Calculated properties

Si(110) with a full monolayer of H in on-top sites, band of the bend of SiH bonded to three Si (4 modes per cell) at the reacting site after the step Si-H* + SiMe3(NMe2) → Si-SiMe3* + HNMe2, lateral cell size 1.3 nm² by r²SCAN+rVV10 (remark: the product may have lower forms) => intensity-weighted ⟨ν̃_harm⟩ 628 cm^-1, ν̃_harm with H replaced by ²H 470 cm^-1
amorphous SiO$_2$ with 4.1 OH/nm², band of the Si-O stretch of O bonded to Hf and Si (the higher in wavenumber of 2 such; one mode per cell) at the reacting site after the step O-H* + O-Hf(NEtMe)3* → (O)2Hf(NEtMe)2* + HNEtMe (earlier: Hf(NEtMe)4 binds at O-H and loses NEtMe as HNEtMe), lateral cell size 1.5 nm² by r²SCAN+rVV10 (remark: such values missed their lab check in r2SCAN+rVV10; one small patch, and a learned potential made the glass; the product may have lower forms) => harmonic normal-mode frequency 1031 cm^-1, ν̃_harm with H replaced by ²H 1020 cm^-1